gas-phase reaction La(OtBu)3 + NH3 → La(NH2)(OtBu)2 + tBuOH / transition-state theory on ωB97M(2)//PBE0-D3(BJ) (remark: not checked against measurements; the saddle lies below the separated products; the reactants first form a complex; the barrier from the reactants' complex may be much higher) / decadic logarithm of the rate per molecule (s⁻¹) at T = 200 °C with 100 Pa of the co-reactant -1.0 / decadic logarithm of the rate per molecule (s⁻¹) at T = 300 °C with 100 Pa of the co-reactant 0.8 / decadic logarithm of the rate per molecule (s⁻¹) at T = 400 °C with 100 Pa of the co-reactant 2.1
the gas-phase reaction SnCp2 + H2O → SnCp(OH) + CpH / transition-state theory on CCSD(T)//PBE0-D3(BJ) (remark: not checked against measurements; the barrier from the reactants' complex may be much higher) / decadic logarithm of the rate per molecule (s⁻¹) at T = 200 °C with 100 Pa of the co-reactant -4.6 / decadic logarithm of the rate per molecule (s⁻¹) at T = 300 °C with 100 Pa of the co-reactant -3.5 / decadic logarithm of the rate per molecule (s⁻¹) at T = 400 °C with 100 Pa of the co-reactant -2.7
the gas-phase reaction Sr(C5Me5)2 + HF → Sr(C5Me5)F + C5Me5H / transition-state theory on ωB97M-V//PBE0-D3(BJ) (remark: not checked against measurements; the saddle lies below the separated products; the reactants first form a complex; the barrier from the reactants' complex may be much higher) / decadic logarithm of the rate per molecule (s⁻¹) at T = 300 °C with 100 Pa of the co-reactant 6.9
the gas-phase reaction Mo(thd)3 + NH3 → Mo(NH2)(thd)2 + Hthd, thd: 2,2,6,6-tetramethyl-3,5-heptanedionato / transition-state theory on r²SCAN-D4//ωB97M-V (remark: not checked against measurements; the saddle lies below the separated products; a lower saddle may have been missed; the barrier from the reactants' complex may be much higher) / decadic logarithm of the rate per molecule (s⁻¹) at T = 200 °C with 100 Pa of the co-reactant -17.1 / decadic logarithm of the rate per molecule (s⁻¹) at T = 300 °C with 100 Pa of the co-reactant -14.0 / decadic logarithm of the rate per molecule (s⁻¹) at T = 400 °C with 100 Pa of the co-reactant -11.8